crystal; space group; system; method; remark; distance between the Cd-Te neighbours that the load stretches most (at 12% compressive strain) [Å]; distance between the Cd-Te neighbours that the load stretches most (at 14% compressive strain) [Å]; distance between the Cd-Te neighbours that the load stretches most (at 16% compressive strain) [Å]; distance between the Cd-Te neighbours that the load stretches most (at 18% compressive strain) [Å]; distance between the Cd-Te neighbours that the load stretches most (at 20% compressive strain) [Å]; distance between the Cd-Te neighbours that the load stretches most (at 22% compressive strain) [Å]
CdTe; F-43m, #216; under [110] uniaxial compressive stress; r2SCAN; past the first instability in r2SCAN; 2.807; 2.807; 2.807; 2.813; 2.816; 2.828